Calculated properties

tetragonal AgInSe2, scandium dopant on a silver site (Sc_Ag), on 1 of 10 sublattice sites by PBEsol (remark: doubtful) -> total magnetic moment per cell 0.245 Bohr magnetons, largest atomic spin magnetic moment 0.050 Bohr magnetons
Al2SiTe [I-42d], (110) surface, 10.5 Å film by HISS -> IP 5.56 eV
orthorhombic Rb2TiF5 (010) [Immm, orthorhombic], 15.8 Å thick by r2SCAN+D3(BJ)-ATM -> DOS within ~0.2 eV of EF 0.131 states/eV per atom, spin polarization ratio near the Fermi energy 100 %, largest atomic spin magnetic moment 0.865 Bohr magnetons
tetragonal HfS (110) [I41md, tetragonal], 8.3 Å thick by HSE06 (remark: doubtful: it includes the strain energy of another functional's geometry) -> surface formation energy 1.77 J m-2